First-principles data

Task: estimate the r2SCAN+U result for CaLaCrMoO6 [Pc, no. 7].
Answer: ΔE_f -2.90 eV/atom

Q: What does r2SCAN give for a TiIrGe(100) slab [Pnma, no. 62]?
A: The vacuum work function is 3.56 eV.

Task: estimate the r2SCAN+rVV10 result for BaMg2Si2O7 [Cmcm].
Answer: elastic shear modulus 31 GPa and E-modulus 82 GPa

Task: estimate the r2SCAN result for chalcopyrite TlCuS2.
Answer: incompressibility 64 GPa

Task: estimate the r2SCAN+rVV10 result for a CaLa2SnN(101) slab [P4/mmm, no. 123].
Answer: vacuum work function 2.50 eV

Q: What does HSE06 give for monoclinic Dy2O3 (remark: 4f levels left out)?
A: The calculated minimum direct band gap is 5.76 eV.
As measured, Dy2O3 (Ia-3) has a band gap of 5.0 eV.

Q: What does r2SCAN+rVV10 give for Cu2HgSiSe4 [I-42m, no. 121]?
A: The mean atomic volume is 22.2 Å3/atom.

Q: What does r2SCAN give for CeAuAl3 [I4mm]?
A: The density ρ is 6.82 g/cm^3, the energy above the lowest-energy combination of other phases is -61 meV per atom, the cohesive energy per atom is 4.31 eV/atom and the Fermi-level density of states is 0.28 per eV per atom.

Q: What does r2SCAN give for Ba2BiIrO6 [R-3, no. 148]?
A: The density ρ is 8.38 g/cm^3, the energy above the lowest-energy combination of other phases is 19 meV per atom, the cohesive energy per atom is 4.94 eV/atom and the Fermi-level density of states is 0.21 per eV per atom.

Q: What does HSE06 give for Pb3TeO6 [C2/m]?
A: The calculated minimum direct band gap is 3.11 eV.

Task: estimate the r2SCAN result for a Ba2Ir3O8(31-1) slab [C2/m, no. 12].
Answer: surface energy per unit area 0.92 J/m2

Task: estimate the r2SCAN+rVV10 result for ordered Ga0.5Al0.5Sb [R3m, no. 160].
Answer: ΔE_f -0.21 eV/atom

Task: estimate the r2SCAN result for Li3Rh2Ga [Fddd, no. 70].
Answer: elongation of the Wulff shape 1.06, flatness of the equilibrium crystal shape 1.03, proportion of the equilibrium particle surface occupied by the dominant facet type 36 %, average surface energy γ_avg of the Wulff particle 1.131 J/m2, formation energy of a 5-nanometer particle -0.239 eV/atom and sphericity Ψ of the equilibrium particle shape 0.95

Q: What does r2SCAN give for a SrGa4(112) slab [I4/mmm, no. 139] (remark: on (112), N next to Ga, H to Ga and Sr)?
A: The r2SCAN activation energy for dissociation of adsorbed NH3 is 1.76 eV, the r²SCAN barrier height E_b for dissociative chemisorption of gaseous NH3 is 1.00 eV and the DFT-r2SCAN transition-state energy for bond cleavage in NH3 is 1.003 eV.

Task: estimate the HSE06+D3 result for BiBO3 [P2_1/c, no. 14].
Answer: calculated VBM–CBM gap 4.47 eV

Q: What does r2SCAN+rVV10 give for CaGeSe2 [Pm, no. 6]?
A: The incompressibility is 43 GPa.